When AgAu [Pmma] (on the lattice of PdAu) is calculated with r²SCAN (remark: without LO-TO splitting), the maximum zone-center phonon frequency (no LO-TO splitting) is 190 cm⁻¹.
We ran HSE on Ba3SrTa2Se9 [P-3m1] and found that its calculated electronic band gap is 0.84 eV.